Tb2HfS5 (terbium hafnium sulfide) in Pnma was studied in r²SCAN, where its electron mass (along b) equals 0.48 m_e, its electron mass (along c) equals 0.81 m_e and its electron mass (along a) equals 0.99 m_e.
Rb3CeSc2Te6 in C2/m was studied in r2SCAN+rVV10, where its distance to the next valence band of its spin equals 0.66 eV and its distance to the valence top of the other spin equals 0.61 eV.
Tl3WBr8 (thallium tungsten bromide) in Cmc21 was studied in r2SCAN+U+rVV10, where its mean Bader charge (Tl) equals 0.75 e, its mean Bader charge (W) equals 1.85 e and its mean Bader charge (Br) equals -0.51 e.
Within r²SCAN, Ba2Pd5Si4 (barium palladium silicide) in Fmmm is found to have a nearest neighbours (Pd–Si) of 2.44 Å and a nearest neighbours (Ba–Pd) of 3.49 Å.
the La-Pt-Zn compound La2PtZn7 in P-4m2 was studied in r²SCAN, where its field gradient Vzz (La) equals -3.58 ×10²¹ V/m², its field gradient's asymmetry (La) equals 0.52, its quadrupole coupling size (La) equals 17.8 MHz and its highest NQR line (La) equals 3.71 MHz.
the Zr-Pd-Au compound ZrPd14Au in P4/mmm was studied in r²SCAN, where its colour CIELAB (L*) equals 83, its colour CIELAB (a*) equals 3, its colour CIELAB (b*) equals 4 and its colour CIELAB (C*) equals 5.
the La-Mg-Zn-Ga compound La2MgZn4Ga3 in P-4m2 was studied in r²SCAN, where its unscreened plasma energy of free electrons equals 4.52 eV, its least unscreened plasma energy over polarisations equals 3.62 eV, its lowest plasmon equals 13.11 eV, its sunlight absorbed by an opaque piece equals 41 %, its daylight through a 10 nm film equals 21 % and its width of hyperbolic range equals 0.00 eV.
Within r²SCAN, V11Cr in Cmmm is found to have a mean Bader basin volume (V) of 13.1 Å³ and a mean Bader basin volume (Cr) of 15.0 Å³.